Calculated properties

We ran PET-OMAD-S (machine-learned potential) on the (100) surface of TiSi [Cmmm] (7.3 Å film) and found that its surface energy per unit area is 1.64 J/m^2.
When the (0 1 0) face of HfTi3N2 [No. 38] (thickness t = 13.9 Å) is calculated with PBEsol, the surface energy per unit area is 2.41 J/m^2.
We ran vdW-DF on the (1 1 0) face of HfSnS4 [No. 74] (thickness t = 10.3 Å) (remark: doubtful: it includes the strain energy of another functional's geometry) and found that its surface energy per unit area is 0.43 J/m^2.
We ran PET-OMAD-S (machine-learned potential) on the (0 1 0) face of GeSi2N4 [No. 11] (thickness t = 7.4 Å) and found that its surface energy per unit area is 2.55 J/m^2.
When the (0 0 1) face of body-centered cubic strontium (thickness t = 16.3 Å) is calculated with LDA (remark: doubtful: it includes the strain energy of another functional's geometry), the surface energy per unit area is 0.43 J/m^2.
When the (0 0 1) face of zinc monoarsenide [No. 61] (thickness t = 3.8 Å) is calculated with PBE, the surface energy per unit area is 0.43 J/m^2.
We ran MACE-MPA-0 (machine-learned potential) on the (11-20) face of MgFeO2 [No. 166] (thickness t = 8.9 Å) and found that its surface energy per unit area is 1.55 J/m^2.
We ran PBEsol on the (1 0 0) face of InGaS2 [No. 31] (thickness t = 5.7 Å) and found that its surface energy per unit area is 0.70 J/m^2.